Pt$_2$CoCr (I4/mmm), (100) face, 5.6 Å thick
functional: LDA
remark: not the ground state; doubtful: it includes the strain energy of another functional's geometry
surface energy: 3.08 J/m^2

Zn$_4$PdHf (P4/mmm), (110) face, 10.6 Å thick
functional: PBEsol
surface energy: 1.42 J/m^2

Ga$_5$YLa$_4$ (P4/mmm), (110) face, 7.8 Å thick
functional: PBEsol
surface energy: 1.06 J/m^2

Al$_4$Ni$_5$Sc (P4/mmm), (110) face, 6.1 Å thick
functional: LDA (VWN)
remark: doubtful: it includes the strain energy of another functional's geometry
surface energy: 1.81 J/m^2